{"compound": "CrSO3F", "space_group": "Pnma, orthorhombic", "method": "PBE+U", "largest local spin magnetic moment μ_spin [Bohr magnetons]": 4.390}
{"compound": "Mo3ReS8", "space_group": "P-6m2, hexagonal", "system": "+1.5% biaxial strain parallel to (0001)", "method": "PBE+D3(BJ)", "largest local spin magnetic moment μ_spin [Bohr magnetons]": 0.284, "ΔE vs. the undeformed cell [meV per atom]": 4.260, "mean in-plane stress (negative in compression) [GPa]": 2.881}
{"compound": "PbRu2SnO6", "space_group": "P4/mmm, tetragonal", "method": "HSE06", "remark": "doubtful", "largest local spin magnetic moment μ_spin [Bohr magnetons]": 1.078}
{"compound": "CrHfF7", "space_group": "P21, monoclinic", "method": "r2SCAN", "largest local spin magnetic moment μ_spin [Bohr magnetons]": 2.870}
{"compound": "PbMnO4", "space_group": "P21/c, monoclinic", "method": "r2SCAN", "largest local spin magnetic moment μ_spin [Bohr magnetons]": 1.010}
{"compound": "Ag5FeO4", "space_group": "Aea2, orthorhombic", "method": "r2SCAN", "largest local spin magnetic moment μ_spin [Bohr magnetons]": 3.930}
{"compound": "TiVO3", "space_group": "R3c, rhombohedral", "system": "+2% (10-10) biaxial strain, out-of-plane dimension fixed", "method": "r2SCAN", "largest local spin magnetic moment μ_spin [Bohr magnetons]": 2.188, "mean in-plane stress (negative in compression) [GPa]": 8.763}
{"compound": "perovskite potassium nickel trifluoride", "observed": "ordered moment 1.9 μB (perovskite, for Ni, neutron diffraction)", "method": "r2SCAN", "remark": "not the ground state", "largest local spin magnetic moment μ_spin [Bohr magnetons]": 1.800}